r2SCAN meta-GGA gives F_O–As_Si in low quartz (SiO2) (charge 0, C1 symmetry, local vibrational mode: the only one, mainly a stretch of Si-F, in a phonon gap) (remark: its lab check passed, but had no case like this) a harmonic wavenumber ν̃ of 946 1/cm.

rev-vdW-DF2 gives the band of the Si-Si stretch of SiH2 bonded to two Si (mixed with the Si-Si stretch of SiH3 bonded to Si; motion of the slab's own bonds; one mode per cell) at the reacting site after the step Si2H6(g) → Si2H5* + H* (at two bonded surface atoms (bare Si and bare Si)) on otherwise hydrogen-covered silicon (110) face (supercell cross-section 1.3 nm²) (remark: the product may have lower forms) a band position (harmonic approximation) of 471 1/cm.

PBEsol at r2SCAN's lattice predicts that P_Si–P_Si in β-Si3N4 (charge 0, Cs symmetry, local vibrational mode: the 3rd highest of 4, in a phonon gap) (remark: its lab check passed, but had no case like this) has a harmonic wavenumber ν̃ of 807 1/cm.

r2SCAN+rVV10 predicts that the band of the antisymmetric C-H stretch of CH3 bonded to Si (6 modes per cell) at the reacting site after the step O-H* + SiMe3(NMe2) → O-SiMe3* + HNMe2 on hydroxylated m-HfO2(-111) (2.3 terminal OH and 2.3 μ-OH per nm²) (supercell cross-section 1.3 nm²) (remark: such values missed their lab check in r2SCAN+rVV10; the product may have lower forms) has an intensity-weighted centroid of the harmonic frequencies of 3087 1/cm, an anharmonic vibrational frequency in the Morse approximation of 2961 1/cm and a harmonic wavenumber with deuterium substituted for hydrogen of 2283 1/cm.

r2SCAN meta-GGA predicts that Ga on Al's site next to interstitial H in alpha-Al2O3 [R-3c] (charge -1, C3 symmetry, local vibrational mode: the 2nd highest of 2, a bend or wag of H across its bonds to Ga and Al, 2-fold degenerate) has a harmonic wavenumber ν̃ of 1316 1/cm and a harmonic frequency with the defect's H replaced by D of 966 1/cm.